| Formula | Space group | System | Functional | Result |
|---|---|---|---|---|
| Zn₂RhHf | Cmm2, No. 35 | - | r²SCAN | average DOS within approximately ±0.4 eV of the Fermi level 0.537 states/eV per atom |
| Zr₂BTe (112̄0) surface | P6₃/mmc, No. 194 | 5.4 Å slab | r²SCAN | specific surface energy 1.83 J/m2 |